Calculated properties

| crystal | space group | theory | result |
|---|---|---|---|
| Sc5Si2Bi2 | #64 | r2SCAN | mean Sc Bader volume 12.4 Å³; mean Si Bader volume 29.2 Å³; mean Bi Bader volume 40.1 Å³ |
| Sr3Al2Sb4 | C2/c | r²SCAN+rVV10 | mean Sr Bader volume 21.5 Å³; mean Al Bader volume 10.6 Å³; mean Sb Bader volume 51.5 Å³ |
| La2ICl5 | #6 | r²SCAN+rVV10 | mean La Bader volume 20.1 Å³; mean I Bader volume 42.0 Å³; mean Cl Bader volume 27.7 Å³ |
| BaPt3GeSi | #63 | r2SCAN | mean Ba Bader volume 26.3 Å³; mean Pt Bader volume 27.1 Å³; mean Ge Bader volume 16.1 Å³; mean Si Bader volume 10.0 Å³ |
| Ba2AgAu3Ga4 | P-4m2 | r2SCAN | mean Ba Bader volume 25.6 Å³; mean Ag Bader volume 22.6 Å³; mean Au Bader volume 27.7 Å³; mean Ga Bader volume 18.0 Å³ |
| Er3AmS6 | P21/m | r2SCAN | mean Er Bader volume 14.8 Å³; mean Am Bader volume 19.9 Å³; mean S Bader volume 27.5 Å³ |
| CrCo2ZnN | #123 | r2SCAN | mean Cr Bader volume 10.0 Å³; mean Co Bader volume 11.2 Å³; mean Zn Bader volume 13.1 Å³; mean N Bader volume 8.1 Å³ |
| Pd2AgAl3 | P4/mmm | r2SCAN | mean Pd Bader volume 22.3 Å³; mean Ag Bader volume 21.1 Å³; mean Al Bader volume 7.7 Å³ |
| NbNi15Al4 | #123 | r2SCAN | mean Nb Bader volume 11.8 Å³; mean Ni Bader volume 12.7 Å³; mean Al Bader volume 5.1 Å³ |
| TlMnGeCl6 | #149 | r²SCAN+U+rVV10 | mean Tl Bader volume 32.6 Å³; mean Mn Bader volume 11.2 Å³; mean Ge Bader volume 12.2 Å³; mean Cl Bader volume 31.1 Å³ |
| Hf6Ru5Rh | #71 | r2SCAN | mean Hf Bader volume 12.9 Å³; mean Ru Bader volume 20.9 Å³; mean Rh Bader volume 20.7 Å³ |
| Y10In3Bi3 | #189 | r2SCAN | mean Y Bader volume 21.1 Å³; mean In Bader volume 42.7 Å³; mean Bi Bader volume 43.2 Å³ |
| AlZr4S8 | #216 | r2SCAN | mean Al Bader volume 5.8 Å³; mean Zr Bader volume 13.1 Å³; mean S Bader volume 28.0 Å³ |
| Zr4RhPd | P4/mmm | r2SCAN | mean Zr Bader volume 17.3 Å³; mean Rh Bader volume 23.3 Å³; mean Pd Bader volume 23.3 Å³ |
| Gd2Ti2O7 | C2/m | r2SCAN | mean Gd Bader volume 15.5 Å³; mean Ti Bader volume 8.0 Å³; mean O Bader volume 17.2 Å³ |
| C3H14F5N | #2 | r²SCAN+rVV10 | mean C Bader volume 9.5 Å³; mean H Bader volume 4.4 Å³; mean N Bader volume 8.3 Å³; mean F Bader volume 17.8 Å³ |
| NdCoGe2 | #63 | r2SCAN | mean Nd Bader volume 19.6 Å³; mean Co Bader volume 14.2 Å³; mean Ge Bader volume 20.1 Å³ |
| Li4AgGaAl2 | #115 | r2SCAN | mean Li Bader volume 3.6 Å³; mean Ag Bader volume 33.6 Å³; mean Ga Bader volume 33.3 Å³; mean Al Bader volume 20.1 Å³ |
| Sr10RhRu4O20 | #87 | r2SCAN | mean Sr Bader volume 16.4 Å³; mean Rh Bader volume 10.8 Å³; mean Ru Bader volume 10.0 Å³; mean O Bader volume 13.3 Å³ |
| Rb2TlAgCl4 | #63 | r²SCAN+rVV10 | mean Rb Bader volume 27.3 Å³; mean Tl Bader volume 34.1 Å³; mean Ag Bader volume 23.0 Å³; mean Cl Bader volume 34.9 Å³ |
| YScAgGa | #216 | r2SCAN | mean Y Bader volume 16.2 Å³; mean Sc Bader volume 13.0 Å³; mean Ag Bader volume 27.6 Å³; mean Ga Bader volume 29.0 Å³ |
| RbCe2SbS8 | #8 | r²SCAN+rVV10 | mean Rb Bader volume 25.3 Å³; mean Ce Bader volume 17.9 Å³; mean Sb Bader volume 25.8 Å³; mean S Bader volume 27.9 Å³ |
| Rh5Pt4Ga4 | I4/m | r2SCAN | mean Rh Bader volume 15.1 Å³; mean Pt Bader volume 17.4 Å³; mean Ga Bader volume 10.2 Å³ |
| GeO2N | #6 | r²SCAN+rVV10 | mean Ge Bader volume 7.7 Å³; mean O Bader volume 16.2 Å³; mean N Bader volume 16.3 Å³ |